Simulation summary

Sn$_2$SrRb$_2$S$_4$ (C2/m); WC; hole mass (harmonic mean over directions): 0.597 m_e
Bi$_4$Li$_3$La$_3$ (I$\bar{4}$3d); DFT-PBEsol; volume: 25.6 Å³ per atom
PtLi$_3$NaO$_4$ (P1), Cm site ordering, fraction of unlike pairs = 54%; hybrid DFT (HSE06) (remark: doubtful: it includes the strain energy of another functional's geometry); energy relative to the Cm order with 58% unlike pairs: 39.74 meV/atom
C$_{24}$H$_{28}$N$_2$O$_4$ (C2/c), under 3 GPa; r2SCAN+rVV10; hole mass (harmonic mean over directions): 1.968 m_e
In$_2$CuAgS$_4$ (I$\bar{4}$2m); hybrid DFT (HSE06); formation energy: -0.58 eV per atom
Cr$_3$Fe$_2$S$_8$ (R3m); DFT-PBEsol (remark: doubtful); density: 4.236 g/cm³; mean distance to the nearest neighbour: 2.225 Å; lattice constant a: 6.714 Å; lattice constant c: 15.79 Å; mean distance from the S site to its first shell of neighbours: 2.301 Å
GaPd$_4$Pt$_4$ (I4/mmm); HSEsol; density of states within about 0.2 eV of the Fermi level: 0.667 states/eV per atom
Ga$_2$Sr$_6$O (Fm$\bar{3}$m); vdW-DF; volume: 33.3 Å³ per atom